{"compound": "unsupported 6-cation-layer ZrO2 (100) slab cleaved from the antipolar Pbca phase", "system": "1 O removed from each face of the 27 Å² slab cell with 2 Cl added for each one, indexed using cell edges of 10.1, 5.3 and 5.1 Å", "method": "one-shot HSE06 on r2SCAN+rVV10 orbitals and geometries", "remark": "not checked against measurements", "surface energy per unit area (mean of both faces, relative to the crystal and free HCl and H2O at 0 K) [J/m^2]": 0.95, "total energy referenced to the monoclinic (P21/c) bulk crystal and isolated HCl and H2O at T = 0 K [meV per cation]": 318.6, "energy of the parent bulk crystal relative to the bulk monoclinic (P21/c) phase [meV per cation]": 54.5, "reaction energy ΔEr of the pristine film with HCl, releasing H2O, per O replaced by 2 Cl (negative if favourable) [eV]": -1.347, "ionization energy shift with respect to the bare film (referenced to the bulk band edge, average of both faces) [eV]": 1.26}
{"compound": "free-standing (001) slab of monoclinic (P21/c) HfO2 with 6 cation layers", "system": "εxx = εyy = -3%, clean slab", "method": "one-shot HSE06 on r2SCAN+rVV10 orbitals and geometries", "remark": "not checked against measurements", "surface energy per unit area (mean of both faces, relative to the equally strained crystal) [J/m^2]": 1.46, "energy above the unstrained bulk P21/c phase [meV per cation]": 464.9, "E_bulk(parent crystal, same strain) − E_bulk(monoclinic P21/c, unstrained) [meV per cation]": 88.6}
{"compound": "free-standing (100) slab of monoclinic (P21/c) Hf0.5Zr0.5O2 with 6 cation layers", "system": "ordered in alternate Hf and Zr planes, both in-plane lattice constants strained by -1.5%, zero adsorbate coverage", "method": "HSE06 on r2SCAN+rVV10 geometries", "remark": "not checked against measurements", "surface energy per unit area (mean of both faces, relative to the equally strained crystal) [J/m^2]": 1.76, "energy above the unstrained bulk P21/c phase [meV per cation]": 508.1, "E_bulk(parent crystal, same strain) − E_bulk(monoclinic P21/c, unstrained) [meV per cation]": 20.6, "absolute electrostatic potential energy difference between the vacuum regions on either side of the slab [eV]": 0.00}